DFT results

| formula | case | method | nearest-neighbour Mo–S distance, charge state +4 [Å] | nearest-neighbour Mo–S distance, charge state +3 [Å] | nearest-neighbour Mo–S distance, charge state +2 [Å] | nearest-neighbour Mo–S distance, charge state +1 [Å] |
|---|---|---|---|---|---|---|
| B1 PbS | Mo interstitial (Moᵢ) | r2SCAN+rVV10 | 2.34 | 2.39 | 2.42 | 2.48 |